1. zinc-blende indium phosphide, complex formed by Cd at the In position and Se at the P position, charge 0, atom: Se with 3 In at 2.68 Å and 1 Cd at 2.77 Å, part of the defect: HSE06 ΔSCF on r2SCAN geometries (remark: such values missed their lab check, which had only other elements; one k-point can split like atoms by about 0.3 eV) Se 3d XPS chemical shift vs. Se on the P site (q = +1) -0.44 eV
2. zinc-blende gallium arsenide, complex formed by C at the As position and Se at the As position, charge 0, atom: Se with 4 Ga at 2.54 to 2.69 Å, part of the defect: PBEsol ΔSCF on r2SCAN geometries (remark: such values missed their lab check, which had only other elements; one k-point can split like atoms by about 0.3 eV) Se 3d XPS chemical shift vs. Se on the As site (q = +1) -0.32 eV
3. 2H-molybdenum disulphide, complex formed by Se at the S position and H in an interstitial position, 2H polytype, at the measured lattice, charge -1, atom: Se with 3 Mo at 2.52 to 2.53 Å and 7 S at 3.18 to 3.24 Å, part of the defect: PBEsol ΔSCF on r2SCAN geometries (remark: such values missed their lab check, which had only other elements) Se 3d XPS chemical shift vs. Se on the S site (q = 0) -0.18 eV